formula	case	functional	remark	log10 of the first-order rate constant for reaction of the adsorbed species, in s⁻¹, at 250 °C
methylated a-SiO2 slab modeling SiOCH, bearing 2.8 Si-CH3 groups and 1.4 OH groups per nm²	reaction C-H* + RuO4 → C-(RuO4·H)* at a full inhibitor layer of butylphosphonic acid (bound by BuPO3H2 + OH* → PC4H10O3* + H2O; 0.7 per nm²), 1.45 nm² supercell, gas pressure 10 Pa	transition-state theory on rev-vdW-DF2//r2SCAN+rVV10	not checked against measurements; one patch of a glass that a learned potential made; the slab may have a lower form; with estimated vibrations	1.6
amorphous Si3N4 with surface densities of 4.3 NH2 and 4.3 NH per nm²	reaction N-H* + Ru(cymene)(chd) → N-Ru(chd)(cymene·H)* (Ru(cymene)(chd) = (1,3-cyclohexadiene)(p-cymene)ruthenium), 1.16 nm² supercell, gas pressure 10 Pa	transition-state theory on optB88-vdW//r2SCAN+rVV10	r2SCAN+rVV10 missed its lab check on sticking probabilities; a lower path may exist; crowded by its periodic images; its edge-sharing tetrahedra may be unusually reactive; one patch of a glass that a learned potential made; the saddle may be that of another motion; the slab has a lower form; with estimated vibrations	-1.2